First-principles data

Crystal & Symmetry & Theory & Double refraction at 589 nm (if that is longer than the direct-gap wavelength) & Real part of the refractive index at 589 nm (provided the direct gap exceeds the photon energy) \\
\hline
LiNbMoO$_{6}$ & Pc & r²SCAN with independent particles and HSE06's gap, at 589 nm & 0.144 & 2.36 \\
HgCdTi$_{2}$O$_{6}$ & Pmn2$_{1}$ & r²SCAN with independent particles and HSE06's gap, at 589 nm & 0.003 & 2.57 \\